Simulation summary

rhombohedral GaAlPSb (R3m), Mg-on-Al substitution, 1 in 7 | DFT-PBE (remark: doubtful: it includes the strain energy of another functional's geometry) | ΔE_sub: 0.56 eV
alpha-SnO (P4/nmm) | DFT (LDA) (remark: doubtful: the gap is so narrow that the bands may be crossed or inverted) | theoretical smallest valence-to-conduction band gap at the same k-point: 1.824 eV [observed: smallest direct gap = 2.27 eV]
quartz-type GeO2(0001) surface, 7.7 Å film | DFT-PBE | ionization energy: 8.21 eV
tetragonal NbRu2Al (P4/mmm) | DFT-PBE (remark: without LO-TO splitting) | maximum zone-center phonon frequency (no LO-TO splitting): 360 1/cm
monoclinic PtPdSi(010) surface (C2/m), 5.9 Å film | DFT-PBE (remark: doubtful: it includes the strain energy of another functional's geometry) | surface energy: 1.27 J m-2
monoclinic Mo4SSe7 (Cm), neutral Mo vacancy defect (site 3 of 4), 24-atom cell, from the pure elements | PBE+D3(BJ) | formation energy: 5.28 eV
trigonal HfOTe(11-20) surface (P3m1), 3.5 Å film | DFT-PBEsol | electron affinity (EA): 3.86 eV
rhombohedral Ge5Si9 (R3m) | DFT-PBE | cell parameter a: 3.935 angstrom | unit-cell parameter c: 67.42 angstrom
rhombohedral WSiC2(11-20) surface (R3m), 9.3 Å film | DFT-PBE | mean distance to the closest neighbouring atom: 1.905 angstrom | slab thickness between the outermost nuclei: 8.075 angstrom | minimum nearest-neighbour distance: 1.807 angstrom
K2SnBr6 (P21/c) | HSE06@PBE | theoretical energy gap between occupied and unoccupied states: 2.791 eV
monoclinic Hg2ZnTe3 (C2), neutral Hg-on-Zn antisite defect, under -2% of biaxial strain in the (100) plane (on the ordered crystal's own axes), 24-atom cell | DFT-PBEsol | mean outward relaxation of the nearest neighbours around the defect: 0.122 angstrom | largest displacement magnitude among host-lattice atoms: 0.200 angstrom
orthorhombic HfZrSi2 (Pmc21) | DFT-PBE | volume: 17.5 Å³ per atom
rhombohedral MgCdZn3S5 (R3m) | PET-OMat-S (machine-learned potential) | enthalpy of formation: -0.88 eV atom⁻¹
HfPt3S3Te3Se2, free-standing 2D crystal | DFT-PBE (remark: doubtful: it includes the strain energy of another functional's geometry) | mixing enthalpy ΔH_mix with respect to HfPt3S3Se5 and HfPt3S3Te5 in the same 2D structure: -4.507 meV atom⁻¹
tetragonal YScN2(110) surface (P4/mmm), 4.7 Å film | DFT-PBEsol | surface energy: 1.05 J m-2
cubic La3YN4 (Pm-3m) | DFT-PBEsol | enthalpy of formation: -1.46 eV atom⁻¹